First-principles data

[r2SCAN on HSE06 geometries] monoclinic HfO2, pair made of a Nb atom occupying a Hf lattice site and F in an interstitial position, charge +1, spin 1/2, about C1 symmetry, nucleus: Hf with 7 O at 2.05 to 2.26 Å, 3.01 Å from the atom with the most spin: site spin magnetisation (Voronoi-cell integration) = -0.006 electrons